gaseous TeMe(NCO), name: (isocyanato)(methyl)tellurium by B2GP-PLYP-D3(BJ)//ωB97X-D3(BJ) (remark: not checked against measurements) => vertical ionization energy 8.24 eV, adiabatic ionization energy 8.14 eV, vertical electron affinity 0.20 eV, adiabatic electron affinity 1.39 eV, anion vertical detachment energy 2.68 eV
reaction ReO2F2(g) + e⁻ → ReOF2⁻(g) + O(g) by ωB97M-V//ωB97X-D3(BJ) (remark: not checked against measurements; a ground state's spin is unsure) => thermochemical threshold energy at 0 K 3.78 eV